Calculated properties

When MoCl5 adsorbed on (101) surface of α-cristobalite SiO2 at a coverage of 4.9 NH2 nm⁻² (1.63 nm² supercell) is calculated with r2SCAN+rVV10 (remark: the slab has a lower form; the surface is metastable, as it has a lower form), the shift in the slab cell's dipole moment caused by adsorption (positive end towards vacuum counted as positive) is -0.95 e Å, the zero-point correction to the adsorption energy, ΔE_ZPE is 0.06 eV and the adsorption entropy ΔS_ads at 250 °C and 1 bar, harmonic approximation is -196 J/(mol K).